Computed values

At the LAK ΔSCF on r²SCAN geometries level, an O atom (neighbours Zn at 1.88 Å (which has 4 O), Zn at 2.04 Å (4 O), In at 2.24 Å (6 O), In at 2.30 Å (5 O); 2.37 Å from the defect) at interstitial H (charge -1; as H on metal; nearest metals Zn at 1.6 Å, In at 1.8 Å, Zn at 2.4 Å, Zn at 2.9 Å and Zn at 3.1 Å) in amorphous ternary oxide containing indium and zinc in a mole ratio of 1 to 2 (remark: not checked against measurements; a learned potential made the glass; usually not the lowest form at this charge; without the cell's charged background, about 0.2 eV higher per unit of positive charge) shows an O 1s core-level binding energy shift relative to the O average in the defect-free film of -0.45 eV. At the rev-vdW-DF2 level, atomic H on mixed-terminated (Ni/Si) NiSi(111) pre-dosed with 2.6 H per nm² (slab cell with a surface area of 1.16 nm²) (remark: this method missed its lab check on clean surfaces) shows a formation energy referenced to gas-phase H₂ of -0.22 eV and an adsorption energy relative to that on the clean surface (positive = destabilized) of 0.39 eV. According to HSE06 on r²SCAN geometries, an O atom (bonded to 1 In and 2 Zn; 3.65 Å from the defect) at an O vacancy with one H 3.8 Å away (charge -1; as H on metal; the missing O was bonded to 3 In and 1 Zn; the metals nearest to the vacant site are Zn at 1.8 Å, In at 1.8 Å, In at 2.2 Å, Zn at 2.9 Å and In at 3.2 Å) in amorphous ternary oxide containing indium and zinc in a mole ratio of 2 to 1 (remark: such values missed their lab check; a learned potential made the glass; it may ionize in a larger cell; metals trap two of the electrons, and in HSE06 such forms are almost never as stable as charge +1) has a ¹⁷O quadrupolar coupling constant C_Q of 3.98 MHz. At the DFT-r2SCAN level, an O atom (bonded to 1 Ga and 2 Zn; to 2 Ga and 1 Zn without the defect; 1.93 Å from the defect) at an O vacancy (charge +2; the missing O was bonded to 1 Ga and 3 Zn; nearest metals Zn at 2.2 Å, Ga at 2.3 Å, Zn at 2.5 Å, Zn at 2.6 Å and Ga at 3.1 Å) in amorphous In-Ga-Zn-O (In:Ga:Zn = 1:3:6) (remark: such values missed their lab check; a learned potential made the glass; includes a lasting rearrangement of the glass) shows a ¹⁷O quadrupolar coupling constant C_Q of -4.95 MHz and an electric field gradient asymmetry parameter of 0.55. According to DFT-PBEsol, Hf₀.₅Zr₀.₅O₂:(Y,P) in the polar Pca2₁ phase, on 6.25% and 6.25% of cation sites respectively (fully relaxed, single Hf₁₄Zr₁₄Y₂P₂O₆₄ SQS) (remark: not checked against measurements) has an average high-frequency dielectric constant ε∞ of 5.10. At the HSE06 on r²SCAN geometries level, GaAs (F-43m) with Pb on 6.25% of the Ga sites (1.4×10²¹ cm⁻³) (periodic array of neutral dopants, at the undoped r2SCAN lattice, no spin-orbit coupling) (remark: not checked against measurements; its carriers are neither clearly free nor bound) shows an undoped-host L-valley offset EL − Ec of 0.414 eV. At the PBEsol ΔSCF on r²SCAN geometries level, Sr on Hf's site next to Y on Zr's site in HfZrO4 (Pc) (polar orthorhombic phase, Hf and Zr in alternate (001) planes, charge -1, atom: Y with 8 O at 2.11 to 3.06 Å, part of the defect) (remark: such values missed their lab check, which had only other elements) shows an Y 3d core-level shift with respect to Y_Hf in the -1 charge state of 0.11 eV. According to RPBE, Si diffusion along the Σ7 (321)[-111] symmetric tilt grain boundary in bcc Mo (remark: the same calculation in r2SCAN missed its lab check) has an E(substitutional Si) − E(most stable Si state there) of 0.00 eV, an energy of substitutional Si paired with an Mo-site vacancy, relative to the lowest-energy Si state there of 1.20 eV and a relative stability of the Si interstitial/interstitialcy (energy above the lowest-energy Si state there) of 0.77 eV. At the DFT-PBEsol level, a lone Mn atom adsorbed on Cu(111) with both in-plane lattice constants expanded by 3% (remark: not checked against measurements) shows a lowest hopping diffusion barrier of 0.030 eV. According to rev-vdW-DF2, CH₃CH₂CHC(ads) on the mixed Mo–Si termination of tetragonal MoSi₂(110) has a net adsorbate charge (Bader partitioning of the electron density) of -1.63 e, a ΔΦ_ads at an area of 1.25 nm² per adsorbate of -0.16 eV and a highest harmonic wavenumber of the adsorbate of 3007 cm-1. At the LAK on r²SCAN geometries level, an O atom (bonded to 2 Ga and 2 Zn; to 1 Ga and 2 Zn without the defect; 2.39 Å from the defect) at an O vacancy holding two H (charge 0; as two H on metals; the missing O was bonded to 1 Ga and 3 Zn; nearest metals Zn at 1.7 Å, Zn at 2.0 Å, Ga at 2.3 Å, Zn at 2.9 Å and Ga at 3.2 Å) in amorphous In-Ga-Zn-O (In:Ga:Zn = 1:3:2) (remark: such values missed their lab check; a learned potential made the glass) shows a ¹⁷O quadrupolar coupling constant C_Q of -1.41 MHz. According to DFT-r2SCAN, nitrogen substituting for oxygen next to nitrogen substituting for oxygen (NO–NO) in baddeleyite-type HfO₂ (3-fold Hf-coordinated O site (mean distance 2.08 Å) and 3-fold Hf-coordinated O site (mean distance 2.08 Å), total magnetic moment 1 μB for q = +1 and 0 μB for q = 0) (remark: it has rearranged away from the named sites; one charge is never the lowest (negative U); such values missed their lab check) has a PL FWHM (0 K, electron capture, initial charge +1) of 0.42 eV. At the r²SCAN+rVV10 level, a free-standing (100) film of 6 cation layers cut from body-centred tetragonal (P42/mnm) ZnO (indexed on a 5.5 × 5.5 × 3.3 Å cell, 2×1 cell, with 4 H2O taken up on each face per 36 Å² cell) (remark: not checked against measurements) shows an average bond length d_avg between surface OH and its 3 coordinating cations of 2.01 Å, a Bader group charge averaged over surface OH species with 3-fold cation coordination of -0.65 e, an average Bader charge of surface H₂O not bonded to any cation of -0.01 e, a mean d(M–H₂O) for surface H₂O bonded to 1 cation of 2.03 Å and a mean Bader charge of surface μ_1-H₂O of 0.01 e. At the r²SCAN+rVV10 level, the reaction O-SiH(NMe2)2* + glycol → O-SiH(NMe2)(OCH2CH2OH)* + HNMe2 (co-reactant's ligand exchange; following O-H* + SiH(NMe2)3 → O-SiH(NMe2)2* + HNMe2; the grafted Si is bonded to one O of the surface) on α-cristobalite SiO2(101) with 4.9 single silanols per nm² (1.63 nm² cell) (remark: this method missed its lab check on barriers) shows a reaction barrier with respect to the adsorbed initial state of 0.83 eV, an energy of the activated complex with the isolated reactants taken as zero of -0.26 eV and a reverse energy barrier from the product state before desorption of 1.13 eV. At the RPBE//rev-vdW-DF2 level, RuOF₄(ads) → RuF₄(ads) + O(ads) on Ru(0001) at a Si precoverage of 11.8 nm⁻² (slab cell with a surface area of 1.02 nm²) (remark: the layer has a lower arrangement that the search missed; the surface itself rearranges; no saddle was found on the path; further bonds break past the saddle) shows an apparent activation energy along the proposed path, relative to the reactant in the gas phase of -5.79 eV and an E_max(covered) − E_max(clean) along the proposed path, each referenced to the gas of -2.85 eV. At the rev-vdW-DF2 level, the reaction Al(CH3)3* → Al(CH3)2* + CH3* on Al-terminated γ-TiAl(110) precovered with 8.8 CH3 per nm² (1.37 nm² cell) (remark: the layer has a lower arrangement that the search missed; the saddle has no imaginary mode on a rigid slab; the surface itself rearranges; the layer rearranges into a higher form than its reference, and a lower one may exist; the search may have missed a lower arrangement of the layer; may include a further rebuilding of the surface; the layer is metastable) shows an Al-C bond length in the transition state (breaking bond) of 2.90 Å and a ZPE correction to the forward barrier of 0.07 eV. At the HSE06 on r²SCAN+rVV10 geometries level, HfO₂:Gd (Pca2₁, 6.25% cation-site substitution, 1.56% of O sites vacant for charge balance) ((001) film, equibiaxial strain -3%, one SQS realization (Hf₃₀Gd₂O₆₃), lowest unconstrained path found for polarization switching in 32 f.u.) (remark: not checked against measurements; the path passes a structure below both polar states) shows a barrier height for polarization switching of 25.7 meV per formula unit. At the rev-vdW-DF2 level, the band of the umbrella of SiH3 bonded to Si (one mode per cell) at the reacting site after the step Si2H6(g) → Si2H5* + H* (at two bonded surface atoms (bare Si and bare Ge)) on otherwise H-covered Si(110) (1.3 nm² cell) (remark: the product may have lower forms) shows a ν̃_harm of 837 cm-1. At the HSE06 on r²SCAN geometries level, the metal atom (of those within 4 Å) whose 1s level changes most at an O vacancy (charge +2) in amorphous In-Ga-Zn-O (In:Ga:Zn = 5:1:3) (remark: such values missed their lab check; a learned potential made the glass; most sites include a lasting rearrangement of the glass) shows a ⁶⁷Zn QCC magnitude (C_Q), avg. of 13 sites where the metal is Zn of 37.8 MHz, an unsigned ⁶⁷Zn QCC (C_Q), min. over 13 Zn sites of 13.7 MHz, a highest absolute value of C_Q(⁶⁷Zn) across 13 Zn-occupied sites of 56.5 MHz, a standard deviation (1σ) of the magnitude of the ⁶⁷Zn quadrupolar coupling constant C_Q over 13 Zn sites of 16.0 MHz, a mean abs(C_Q) of ⁶⁷Zn over 6 sites coordinated by 3 O of 51.9 MHz and a mean abs(C_Q) of ⁶⁷Zn over 6 sites coordinated by 4 O of 26.4 MHz. At the B2GP-PLYP-D3(BJ)//ωB97X-D3(BJ) level, the gas-phase dissociative electron attachment e⁻ + S(NMe2)2 → S(NMe2) + NMe2⁻ (remark: not checked against measurements) shows a thermochemical threshold Eth(0 K) of 1.53 eV. At the ωB97X-D3(BJ) level, the gas-phase protolysis Pt(CH3)2(cod) + PH3 → Pt(CH3)(PH2)(cod) + CH4 (cod: 1,5-cyclooctadiene) shows an entropy of reaction at 298 K and 1 bar of -8.1 J/(mol K) and a change in zero-point energy on reaction of 6.4 kJ/mol. At the r²SCAN on r²SCAN+rVV10 geometries level, a Si atom (in ClHSi; bonded to H and Cl, and to 3 Co of the surface) of reacted SiH3Cl (split into ClH2Si (on Co) and H (on Co)) on pristine cobalt (0001) substrate (at a coverage of 1.19/nm²) (remark: other products may be lower) shows a ground-state QTAIM charge of Si of 1.67 e, a final-state Bader charge of Si, including the core-hole charge of 0.62 e and a screening electrons gained by the adsorbate with the core hole (Bader count, which overstates charge transfer) of 1.53. According to r²SCAN on r²SCAN+rVV10 geometries, MoS₂ (2H polytype, P63/mmc) containing 5.8×10²⁰ Nb atoms per cm³ on 3.12% of its Mo lattice sites (bulk layered material, ordered neutral dopants, lattice constants fixed at pristine r2SCAN+rVV10 values, SOC neglected) (remark: not checked against measurements) has an εv − εF of 0.296 eV and a CBM position above EF of 1.293 eV. According to DFT-HSE06, indium vacancy near the interface of (110)-oriented In₀.₅Ga₀.₅As with Al₂O₃ (interface 2 (lower In₀.₅Ga₀.₅As (110) vs Al₂O₃), 7.0 Å into In₀.₅Ga₀.₅As, site with 4 As bonds) (remark: one site in one model) has a total spin magnetization in charge state 0 of 1 Bohr magnetons, a minimum As–As distance across the vacancy (q = 0) of 3.65 Å and a maximum on-site spin moment from Hirshfeld partitioning, on As, charge state 0 of 0.47 Bohr magnetons. According to DFT-PBEsol, randomly distributed substitutional Zn on Ta sites in cubic Ta (Im3̄m) (defect-to-lattice-site ratio 12.0:100) has a theoretical density of 16.2 g cm⁻³ and a relative volume difference from the pristine crystal with the same number of sites (uncertain by 0.5 percentage points or more) of -2.3 %. According to HSE06 on r²SCAN+rVV10 geometries, wurtzite-structure GaN containing 25 at.% beryllium and 25 at.% germanium relative to total cations (fully relaxed, single Ga₂₄Be₁₂Ge₁₂N₄₈ SQS) (remark: this method missed its lab check) has a calculated band gap (counting any defect levels) of 3.2 eV. According to RPBE on rescaled r²SCAN geometries, a freestanding 1.57-nm-diameter nanowire oriented along the [110] direction of tetragonal TaP (I4₁md) (58 atoms per unit cell, composition Ta₂₉P₂₉) (remark: partly reconstructed from the ideal cut) has a largest atomic moment, m_max of 0.47 Bohr magnetons, a minimum local magnetic moment (negative if antiparallel to the largest) of -0.02 Bohr magnetons and a net magnetic moment per 58-atom cell (sum of atomic moments) of 1.61 Bohr magnetons. At the DLPNO-CCSD(T)/CBS//B3LYP-D4 plus ωB97M-V/SMD solvation level, the aqueous oxidation of the Si-H bond of SiH2(SiH3)-H (a cluster model of silicon) by peracetic acid (3 further explicit waters, etchant at 1 mol/L, one-step oxidation) (remark: this method missed its lab check; the change with temperature is unreliable; another saddle is lower in this method) shows a per-bond log10 TST rate (rate in s⁻¹) for 1 M etchant at T = 80 °C of -9.2. According to HSE06 on r²SCAN geometries, an O atom (bonded to 1 In, 2 Ga and 1 Zn; 3.27 Å from the defect) at interstitial H (charge -1; as a hydroxyl; nearest metals Zn at 2.2 Å, In at 2.4 Å, In at 2.6 Å, In at 2.8 Å and Ga at 3.3 Å) in amorphous In-Ga-Zn-O (In:Ga:Zn = 2:3:1) (remark: such values missed their lab check; a learned potential made the glass; metals trap two of the electrons, and in HSE06 such forms are almost never as stable as charge +1) has a ¹⁷O quadrupolar coupling constant C_Q of 4.37 MHz. According to DFT-HSE06, an O vacancy near the interface of HfO₂/SiO₂ on Si(110) (2.0 Å into the amorphous SiO2 from interface 3, the second interface of SiO2 with HfO2, total charge +1, reaction: H in the O vacancy → the vacancy + H on a nearby anion) (remark: one path at one site in one model; the products have a lower arrangement; not checked against measurements) has a reverse activation energy of 0.41 eV and a ΔE_rxn of 2.24 eV. According to r²SCAN+rVV10 on rev-vdW-DF2 geometries, an ordered monolayer of the carboxylic acid C13H23F3O2 (R-COOH → RCOO* + ½ H2, R = 12,12,12-trifluorododecyl) on pristine (111) facet of Pt (remark: this kind of calculation missed its lab check) has a molecular areal density of lowest energy per molecule (candidates 3.75, 4.28 and 5) of 4.28 molecules/nm². At the level of a mean-field microkinetic model on RPBE//rev-vdW-DF2 (worse than guessing on published processes), thermal ALD of TiSi2 on Si-terminated C49-TiSi2(021) (axes a < c < b) from Ti(CH3CH(CH3)O)4, then Si2Cl6, then H2 (doses: 10 Pa for 2 s then 100 Pa for 10 s then 100 Pa for 10 s, with 5 s purges) (remark: this model missed its lab check; growth from the precursor alone may be false; the model has no sink for the precursor's carbon, so any that stays limits growth; no growth of TiSi2; that may be false, as this functional puts deposition too far uphill) shows a net Si atom uptake per ALD cycle at 400 °C of 0.00 atoms/nm² and a net Ti atom uptake per ALD cycle at 400 °C of 0.00 atoms/nm².